| compound | system | method | remark | energy referenced to the wurtzite polymorph [meV per formula unit] |
|---|---|---|---|---|
| zinc blende AlN co-doped with 12.5% Mg and 12.5% Sn on the cation sites | unstressed, disorder represented by a single Al$_{36}$Mg$_6$Sn$_6$N$_{48}$ quasirandom cell | r2SCAN+rVV10 | not checked against measurements | 17.8 |
| rock salt AlN with Ca on 16.7% of the cation sites and V on 8.33% of the cation sites | stress-free, one quasi-random Al36Ca8V4N48 cell | r²SCAN | the same calculation in r2SCAN+rVV10 missed its lab check | 323.5 |
| zinc blende ZnO with Cd on 25% of the cation sites | stress-free, one quasi-random Zn36Cd12O48 cell | r2SCAN+rVV10 | not checked against measurements | 22.2 |
| Be-substituted ZnO in the rocksalt structure (Be cation-site fraction 16.7%) | unstressed, disorder represented by a single Zn$_{40}$Be$_8$O$_{48}$ quasirandom cell | HSE06 on r2SCAN+rVV10 geometries | the same calculation in r2SCAN+rVV10 missed its lab check | 327.0 |